First-principles data

AgInLi2 (F-43m, no. 216), neutral Ag-on-Li antisite (next to 4 Ag and 4 Li), 32 atoms/cell; revTPSS; D(E) averaged from about 0.4 eV below to about 0.4 eV above EF: 0.327 states/eV per atom
In2Ga4P3Sb3 (Pmm2), Sn substituting for In, 1 in 4; DFT-r2SCAN (remark: doubtful); D(E) averaged from about 0.4 eV below to about 0.4 eV above EF: 0.154 states/eV per atom
ordered Hf0.5Zr0.5N (P-6m2, no. 187); revPBE (remark: doubtful: it includes the strain energy of another functional's geometry); enthalpy of formation: -1.7 eV per atom
CoRuSi2 (P21, no. 4), neutral Co vacancy, 32 atoms/cell; DFT-PBEsol (remark: doubtful); net spin magnetic moment per cell: 3.312 μB
(11-20) PbSnTe2 surface (R-3m, no. 166), 6.8 Å thin film; WC; theoretical energy band gap: 0.0 eV
(100) LaRhSi3 surface (I4mm, no. 107), 4.2 Å thin film; DFT-PBE; D(E) averaged from about 0.2 eV below to about 0.2 eV above EF: 0.649 states/eV per atom
(111) L12 Ni3Pd surface, 8.4 Å thin film; MEAM (force field); surface energy σ: 1.5 J m⁻²
RuC2 (Pmmn); PET-MAD-S 1.6 (machine-learned potential); enthalpy of formation: 0.5 eV per atom
(11-20) CoFe surface (P-6m2, no. 187), 4.9 Å thin film; DFT-PBE (remark: doubtful); surface energy σ: 3.4 J m⁻²
Ag3InO2 (R-3m, no. 166), Mg incorporated on the In sublattice, on 1 of 4 sublattice sites; DFT (LDA); D(E) averaged from about 0.4 eV below to about 0.4 eV above EF: 0.167 states/eV per atom
paraelectric ISSb, neutral S vacancy, 24-atom cell, μi = μi(pure element); vdW-DF-cx (remark: doubtful: it includes the strain energy of another functional's geometry); defect formation energy: 1.6 eV
Si2CGe (R3m), (11-20) surface, 5.1 Å film; DFT-r2SCAN; E_vac − EF: 4.9 eV
MnRb2Te2 (C2/c, no. 15), neutral Mn vacancy, 30-atom cell, μi = μi(pure element); PET-OMat-S (machine-learned potential); defect formation energy: 1.0 eV
Co3Fe2Ni3 (P-4m2, no. 115), Li incorporated on the Ni sublattice (next to 4 Co, 4 Fe and 4 Ni), doped with 8.33% lithium; DFT-PBEsol; lattice constant a: 3.517 angstrom; cell length c: 6.843 angstrom; average nearest-neighbor distance at the 12-coordinate dopant site: 2.479 angstrom; relative change in mean atomic volume: 0.177 %
Mo3Se4 (R-3m, no. 166); optB88-vdW (remark: doubtful: it includes the strain energy of another functional's geometry); enthalpy of formation: -0.1 eV per atom
(11-20) ordered Sn0.5Ge0.5Te surface (R3m, no. 160), 6.4 Å thin film; DFT-PBEsol; E_vac − E_CBM: 4.3 eV
ordered Hf0.25Zr0.75N (R-3m, no. 166), neutral Zr-on-Hf antisite, 32 atoms/cell; r2SCAN+rVV10; D(E) averaged from about 0.4 eV below to about 0.4 eV above EF: 0.294 states/eV per atom
As2SnZn (R3m, no. 160), Te incorporated on the As sublattice (next to 1 Sn and 3 Zn), on 1 of 14 sublattice sites; DFT (LDA) (remark: doubtful: it includes the strain energy of another functional's geometry); ΔE_sub: 0.0 eV
Co3Ni3Pt2 (P-4m2, no. 115), biaxially strained by +0.8% in the (001) plane; DFT (LDA) (remark: doubtful); D(E) averaged from about 0.4 eV below to about 0.4 eV above EF: 1.335 states/eV per atom
(110) chalcopyrite AgInS2 surface, 8.2 Å thin film; DFT-PBEsol; surface energy σ: 0.4 J m⁻²
Al2As3B (P3m1, no. 156), neutral Al vacancy (site 2 of 2), 24-atom cell, μi = μi(pure element); MACE-MPA-0+D3(BJ) (machine-learned potential); defect formation energy: 2.2 eV
(11-20) CdPbSeTe surface (R3m, no. 160), 4.3 Å thin film; HSEsol; valence band maximum below the vacuum level: 5.5 eV
ordered Ba0.5Ca0.5TiO3 (P4/mmm, no. 123); RPBE; theoretical energy band gap: 1.8 eV
IrSi4Ti3 (Pm, no. 6), neutral Si-on-Ir antisite, 32-atom cell, μi = μi(pure element); PET-OMAD-S (machine-learned potential); defect formation energy: 2.5 eV